First-principles data

hydroxylated α-cristobalite SiO2(101) (single silanols, 4.9 OH/nm²), band of the Si-O stretch of OH bonded to Si (mixed with the motion of the slab's own bonds; the lower in wavenumber of 2 such; one mode per cell) at the reacting site before the step Al-O-H* + Hf(NMe2)4 → Al-O-Hf(NMe2)3* + HNMe2 (earlier: AlMe3 monomer binds at O-H and loses Me as CH4, then H2O replaces the grafted group's Me with OH, releasing CH4 (twice)), 1.6 nm² cell by rev-vdW-DF2 (remark: not checked against measurements) => out-of-plane IR intensity per cell 9.2 km/mol